Simulation summary

According to DFT-LDA, cubic AsTe (Fm-3m) (-0.5% isotropic strain within the (001) plane) has a density of states within about 0.2 eV of the Fermi level of 0.503 states/eV per atom, a mean Fermi velocity of 15.37 10⁵ m/s, an energy relative to the unstrained cell of 0.741 meV/atom and a mean in-plane stress, positive in tension of -0.892 GPa. At the r2SCAN meta-GGA level, W (Fm-3m) shows a density of states within about 0.2 eV of the Fermi level of 1.222 states/eV per atom and a mean Fermi velocity of 4.835 10⁵ m/s.